Computed values

Formula, Space group, Functional, Remark, Formation energy referenced to the P63/mcm phases of InB2N3 and InGa2N3 [meV per atom]
InGaBN3, P6_3/m, MACE-MPA-0 (machine-learned potential), doubtful: it includes the strain energy of another functional's geometry, 17.49